{"compound": "4H-SiC", "system": "W interstitial defect, 4H structure, charge-neutral", "method": "DFT-PBEsol", "remark": "from a small supercell, whose images affect the defect strongly", "radial distance R of the 3 nearest C atoms from W [angstrom]": 2.18, "radial distance R of the 3 nearest Si atoms from W [angstrom]": 2.23, "d(W–C) for the 4th–6th nearest C atoms [angstrom]": 2.31, "d(W–Si) for the 4th–6th nearest Si atoms [angstrom]": 2.46}